DFT results

| Crystal | Space group | System | Functional | Electronic DOS in a window of about ±0.4 eV centered on the Fermi energy [states/eV per atom] |
|---|---|---|---|---|
| monoclinic TaWMo2N4 | C2, no. 5 | neutral antisite W on the Mo sublattice (site 1 of 2), 24 atoms per supercell | PBEsol | 0.498 |